Computed values

formula & case & theory & density of states within about 0.2 eV of the Fermi level [states/eV per atom] & mean Fermi velocity [10⁵ m/s] & spin polarisation near the Fermi level [%] & largest spin moment on one atom [μB] & energy relative to the unstrained cell [meV/atom] & shear stress [GPa] \\
\hline
1T-VS2 & +1.12% shear strain between [11-20] and [0001] & r²SCAN+D3(BJ) & 0.329 & 1.523 & 67.99 & 1.089 & 0.132 & 0.220 \\